Calculated properties

PBEsol ΔSCF on r2SCAN+rVV10 geometries predicts that a surface Al atom (bonded to 3 O, and to N of the adsorbate; 0.4 Å above the adsorbate-free surface's top heavy atom) beside intact adsorbed SiMe3(NHSiMe3) on bare (0001) surface of α-Al2O3 (at a coverage of 0.73/nm²) (remark: its lab check passed, but had no case like this) has a core-level Al 2p3/2 binding-energy shift (relative to the substrate's own line) of -0.21 eV.